DFT results

KO12P3U2 in R-3c, no. 167
functional: r2SCAN+U
m*h,∥c: 38 m_0

Rh3Zn2In in P4/mmm
functional: r²SCAN
K0: 188 GPa

C16H16N2O2S2 in C2/c
functional: r2SCAN+rVV10
number of electrons in occupied 2p states per N atom: 3.2
nitrogen 2p band centre (filled states only, valence band top at zero): -4.71 eV
number of electrons in occupied 3p states per S atom: 3.9
sulfur 3p band centre (filled states only, valence band top at zero): -2.46 eV

As3ClMn5O12 in P63/m, no. 176
functional: HSE
calculated direct band gap: 3.49 eV

Ca4PdN2 in Cmcm
functional: r²SCAN
elastic constant C11: 126 GPa
elastic constant C12: 37.0 GPa
elastic constant C13: 37.4 GPa
elastic constant C22: 108 GPa
elastic constant C23: 51.9 GPa
elastic constant C33: 108 GPa

intermetallic BaMgAg2Zn2 in P-3m1, no. 164
functional: r²SCAN
Ag–Zn nearest-neighbor distance: 2.64 Å
Mg–Ag nearest-neighbor distance: 2.96 Å
Ba–Zn nearest-neighbor distance: 3.60 Å

C18H20Ag2N4O6S2 in P-1, no. 2
functional: r2SCAN+rVV10
V/N: 9.8 Å^3/atom

Ru2GaB2 in I4/mmm, 99Ru Mössbauer spectrum
functional: r²SCAN
isomer shift (IS) at the Ru site relative to Ru metal: -0.23 mm/s
Ru Mössbauer quadrupole coupling constant e²qQ: -0.57 mm/s
electric field gradient Vzz at Ru: -7.40 ×10²¹ V/m²
(Vxx − Vyy)/Vzz at the Ru site: 0.00

AgBC4N4 in P-43m, no. 215
functional: r²SCAN
electron effective mass m*: 4.30 m_0

Al2GaGe2PtSc3 in Amm2, no. 38
functional: r²SCAN
wavelength of the reflectance dip: 420 nm
reflectance at the local minimum of the reflection spectrum: 47 %

ScNiB3 (scandium nickel boride) in Cmcm, no. 63
functional: r²SCAN
resistivity–mean free path product along the worst axis: 34.2 ×10⁻¹⁶ Ω m²

ScTi4S8 (scandium titanium sulfide) in R-3m, no. 166
functional: r²SCAN
CIELAB lightness L*: 69
CIE a*: -3
CIE b*: 27
C* (CIELAB color): 27